{"formula": "a-InGaZnO₄ at a low density of 4.75 g/cm³", "case": "Ga atom (bonded to 4 O; 3.15 Å from the defect) at an O vacancy holding two H (charge +2; as one H on metal and a hydroxyl; the missing O was bonded to 2 In and 1 Zn; nearest metals In at 2.0 Å, Zn at 2.5 Å, Zn at 2.8 Å, Zn at 3.7 Å and Ga at 4.0 Å)", "xc": "DFT (r2SCAN)", "remark": "such values missed their lab check; a learned potential made the glass; includes a lasting rearrangement of the glass", "NQCC C_Q for Ga-71 [MHz]": 18.3, "electric field gradient asymmetry parameter": 0.63}
{"formula": "In-Ga-Zn oxide (amorphous, 1:1:2 metal atomic ratio)", "case": "Ga atom (bonded to 4 O; 3.95 Å from the defect) at an O vacancy (charge +2; the missing O was bonded to 2 Ga and 1 Zn; nearest metals Zn at 1.9 Å, Ga at 2.2 Å, Zn at 2.5 Å, Zn at 2.6 Å and Ga at 2.9 Å)", "xc": "HSE06 on r²SCAN geometries", "remark": "such values missed their lab check; a learned potential made the glass; includes a lasting rearrangement of the glass", "NQCC C_Q for Ga-71 [MHz]": -10.3}
{"formula": "amorphous In-Ga-O with In:Ga = 1:1", "case": "Ga atom (bonded to 4 O; 3.98 Å from the defect) at an O vacancy holding one H (charge +1; as H on metal; the missing O was bonded to 1 In and 2 Ga; nearest metals Ga at 1.7 Å, In at 2.2 Å, Ga at 2.8 Å, In at 3.4 Å and Ga at 3.6 Å)", "xc": "LAK on r²SCAN geometries", "remark": "such values missed their lab check; a learned potential made the glass; includes a lasting rearrangement of the glass; the sign means little, as η is near 1", "NQCC C_Q for Ga-71 [MHz]": 10.3}
{"formula": "Ga₂O₃ in the amorphous state", "case": "Ga atom (bonded to 5 O; 3.74 Å from the defect) at interstitial H (charge -1; as H on metal; nearest metals Ga at 1.6 Å, Ga at 2.2 Å, Ga at 2.5 Å, Ga at 2.6 Å and Ga at 3.2 Å)", "xc": "DFT (r2SCAN)", "remark": "such values missed their lab check; a learned potential made the glass; usually not the lowest form at this charge; includes a lasting rearrangement of the glass", "NQCC C_Q for Ga-71 [MHz]": -17.5, "electric field gradient asymmetry parameter": 0.75}
{"formula": "In-Ga-Zn oxide (amorphous, 2:2:1 metal atomic ratio)", "case": "Ga atom (bonded to 4 O at 1.82 to 1.86 Å), undefected host, quenched structure no. 1", "xc": "HSE06 on r²SCAN geometries", "remark": "such values missed their lab check; a learned potential made the glass", "NQCC C_Q for Ga-71 [MHz]": -15.1}
{"formula": "In-Ga-Zn oxide (amorphous, 2:1:1 metal atomic ratio)", "case": "Ga atom (bonded to 5 O at 1.91 to 2.07 Å), undefected host, quenched structure no. 1", "xc": "LAK on r²SCAN geometries", "remark": "such values missed their lab check; a learned potential made the glass", "NQCC C_Q for Ga-71 [MHz]": 13.4}
{"formula": "In-Ga-Zn oxide (amorphous, 3:1:2 metal atomic ratio)", "case": "Ga atom (bonded to 5 O and 1 H; to 5 O without the defect; 1.76 Å from the defect) at interstitial H (charge -1; as H on metal; nearest metals Zn at 1.7 Å, Ga at 1.8 Å, In at 2.6 Å, Ga at 3.2 Å and Zn at 3.2 Å)", "xc": "DFT (r2SCAN)", "remark": "such values missed their lab check; a learned potential made the glass; usually not the lowest form at this charge", "NQCC C_Q for Ga-71 [MHz]": -11.3, "electric field gradient asymmetry parameter": 0.87}
{"formula": "In-Ga-Zn oxide (amorphous, 1:3:2 metal atomic ratio)", "case": "Ga atom (bonded to 5 O; 3.46 Å from the defect) at interstitial H (charge -1; as H on metal; nearest metals Ga at 1.6 Å, Zn at 1.8 Å, Ga at 3.0 Å, Ga at 3.3 Å and Zn at 3.4 Å)", "xc": "HSE06 on r²SCAN geometries", "remark": "such values missed their lab check; a learned potential made the glass; usually not the lowest form at this charge; the sign means little, as η is near 1", "NQCC C_Q for Ga-71 [MHz]": -13.8}
{"formula": "amorphous In-Ga-Zn oxide (In:Ga:Zn = 1:2:1)", "case": "Ga atom (bonded to 5 O; to 6 O without the defect; 2.11 Å from the defect) at an O vacancy (charge +2; the missing O was bonded to 1 In and 2 Ga; nearest metals Ga at 2.1 Å, In at 2.4 Å, Ga at 2.5 Å, Ga at 3.2 Å and Ga at 3.4 Å)", "xc": "LAK on r²SCAN geometries", "remark": "such values missed their lab check; a learned potential made the glass", "NQCC C_Q for Ga-71 [MHz]": -22.7}
{"formula": "In-Ga-Zn oxide (amorphous, 1:1:4 metal atomic ratio)", "case": "Ga atom (bonded to 4 O at 1.82 to 1.86 Å), undefected host, quenched structure no. 1", "xc": "DFT (r2SCAN)", "remark": "such values missed their lab check; a learned potential made the glass", "NQCC C_Q for Ga-71 [MHz]": -12.0, "electric field gradient asymmetry parameter": 0.33}
{"formula": "In-Ga-Zn oxide (amorphous, 1:4:1 metal atomic ratio)", "case": "Ga atom (neighbours O at 1.88, 1.92, 1.93, 1.95 and 1.97 Å; nearest metal Ga at 2.93 Å; 2.12 Å from the defect) at an O vacancy (charge +2; the missing O was bonded to 3 Ga; nearest metals Ga at 1.8 Å, Ga at 2.1 Å, Ga at 2.3 Å, In at 2.8 Å and Ga at 3.3 Å)", "xc": "HSE06 on r²SCAN geometries", "remark": "such values missed their lab check; a learned potential made the glass; includes a lasting rearrangement of the glass", "NQCC C_Q for Ga-71 [MHz]": -15.1, "electric field gradient asymmetry parameter": 0.74}
{"formula": "amorphous In-Ga-Zn oxide (In:Ga:Zn = 2:3:1)", "case": "Ga atom (bonded to 4 O; 3.71 Å from the defect) at interstitial H (charge +1; as a hydroxyl; nearest metals Ga at 2.6 Å, In at 2.6 Å, Ga at 2.7 Å, In at 2.8 Å and In at 3.0 Å)", "xc": "HSE06 on r²SCAN geometries", "remark": "such values missed their lab check; a learned potential made the glass", "NQCC C_Q for Ga-71 [MHz]": 11.1}
{"formula": "In-Ga-Zn oxide (amorphous, 2:1:3 metal atomic ratio)", "case": "Ga atom (neighbours O at 1.89, 1.90, 2.02 and 2.02 Å; H at 1.68 Å; nearest metal Zn at 2.72 Å; 1.68 Å from the defect) at interstitial H (charge -1; as H on metal; nearest metals Ga at 1.7 Å, Zn at 2.0 Å, Zn at 2.4 Å, Zn at 2.8 Å and Zn at 3.2 Å)", "xc": "DFT (r2SCAN)", "remark": "such values missed their lab check; a learned potential made the glass; usually not the lowest form at this charge", "NQCC C_Q for Ga-71 [MHz]": 25.9, "electric field gradient asymmetry parameter": 0.39}
{"formula": "amorphous Ga-Zn oxide (Ga:Zn = 2:1)", "case": "Ga atom (bonded to 4 O; 3.86 Å from the defect) at an O vacancy holding two H (charge 0; as two H on metals; the missing O was bonded to 3 Ga; nearest metals Ga at 1.9 Å, Ga at 2.0 Å, Ga at 2.4 Å, Ga at 3.3 Å and Ga at 3.4 Å)", "xc": "HSE06 on r²SCAN geometries", "remark": "such values missed their lab check; a learned potential made the glass", "NQCC C_Q for Ga-71 [MHz]": -29.0}
{"formula": "In-Ga-Zn oxide (amorphous, 4:1:1 metal atomic ratio)", "case": "Ga atom (bonded to 4 O; to 5 O without the defect; 2.35 Å from the defect) at an O vacancy holding two H (charge 0; as two H on metals; the missing O was bonded to 3 In and 1 Ga; nearest metals In at 2.2 Å, In at 2.2 Å, In at 2.2 Å, Ga at 2.3 Å and In at 3.1 Å)", "xc": "LAK on r²SCAN geometries", "remark": "such values missed their lab check; a learned potential made the glass", "NQCC C_Q for Ga-71 [MHz]": 13.2}
{"formula": "In-Ga-Zn oxide (amorphous, 1:3:6 metal atomic ratio)", "case": "Ga atom (bonded to 4 O at 1.80 to 1.91 Å), undefected host, quenched structure no. 1", "xc": "HSE06 on r²SCAN geometries", "remark": "such values missed their lab check; a learned potential made the glass", "NQCC C_Q for Ga-71 [MHz]": 17.2}
{"formula": "amorphous Ga-Zn-O with Ga:Zn = 1:5", "case": "Ga atom (bonded to 4 O at 1.80 to 1.87 Å) (the lower in coupling of 2 such), undefected host, quenched structure no. 1", "xc": "HSE06 on r²SCAN geometries", "remark": "such values missed their lab check; a learned potential made the glass", "NQCC C_Q for Ga-71 [MHz]": 11.9}
{"formula": "amorphous In-Ga-Zn oxide (In:Ga:Zn = 4:2:3)", "case": "Ga atom (bonded to 4 O; 3.78 Å from the defect) (the lower in coupling of 2 such) at an O vacancy (charge 0; the missing O was bonded to 2 In and 1 Ga; nearest metals Ga at 1.4 Å, In at 1.8 Å, In at 2.3 Å, Zn at 2.7 Å and Zn at 3.4 Å)", "xc": "HSE06 on r²SCAN geometries", "remark": "such values missed their lab check; a learned potential made the glass", "NQCC C_Q for Ga-71 [MHz]": 11.3}
{"formula": "amorphous In-Ga oxide (In:Ga = 3:1)", "case": "Ga atom (bonded to 4 O at 1.80 to 1.90 Å), defect-free, quenched sample 3", "xc": "DFT (r2SCAN)", "remark": "such values missed their lab check; a learned potential made the glass", "NQCC C_Q for Ga-71 [MHz]": 20.6, "electric field gradient asymmetry parameter": 0.50}